Calculations on Ca2FeO4 [Cmce] with r²SCAN yield a calculated band gap of 0.00 eV.

With HSE, we obtain for CsNdO2 [No. 194] (remark: 4f levels left out) a calculated band gap of 4.25 eV.

Calculations on BaO4Sm2 [No. 62] with r2SCANh (remark: 4f levels left out) yield a calculated band gap of 4.47 eV.

Calculations on Ga8IrSc2 [No. 123] with r2SCAN+rVV10 yield a calculated band gap of 0.00 eV.

With r2SCAN+rVV10, we obtain for MgZnS2 [I-42d] a calculated band gap of 3.38 eV.

With PBE0, we obtain for cubic cadmium peroxide [No. 205] a calculated band gap of 3.82 eV.

With HSE, we obtain for B6Cd4O13 [No. 217] a calculated band gap of 4.23 eV.

With HSE, we obtain for AgCu2S4Ta [No. 111] a calculated band gap of 2.78 eV.